Computed values

According to PBE+D3(BJ), PtPdTe2Se2 in P2, no. 3 (2/2 superlattice) has a formation enthalpy of -0.34 eV/atom.